ωB97M-V//ωB97X-D3(BJ) predicts that gaseous TaCl2(OEt) (name: dichloro(ethoxo)tantalum) (remark: not checked against measurements; spin-contaminated) has a vertical ionization energy of 7.02 eV, an adiabatic ionization energy of 6.89 eV, a vertical electron affinity of 0.46 eV and an adiabatic electron affinity of 0.73 eV.

PBE0-D3(BJ)//ωB97X-D3(BJ) gives gaseous ZnCl(NEt2) (name: chloro(diethylamido)zinc) (remark: not checked against measurements) a vertical ionization energy of 7.74 eV, an adiabatic ionization energy of 7.54 eV, an adiabatic electron affinity of 0.45 eV and an anion vertical detachment energy of 1.76 eV.

ωB97M-V//ωB97X-D3(BJ) gives gaseous IrO (name: iridium monoxide) (remark: not checked against measurements; a ground state's spin is unsure) a vertical ionization energy of 9.37 eV and an adiabatic ionization energy of 9.36 eV.

CCSD(T)//ωB97X-D3(BJ) predicts that gaseous IrOCl3 (name: trichlorooxoiridium) (remark: not checked against measurements) has a vertical ionization energy of 10.03 eV, an adiabatic ionization energy of 10.01 eV and a vertical electron affinity of 2.87 eV.